Computed values

Within r²SCAN, TiCoCu intermetallic (space group I4mm, no. 107) is found to have an enthalpy of formation of -0.19 eV atom⁻¹.

Within r²SCAN, the strontium scandium hafnium oxide Sr3Sc2HfO9 (space group P-3m1, no. 164) is found to have an enthalpy of formation of -3.26 eV atom⁻¹.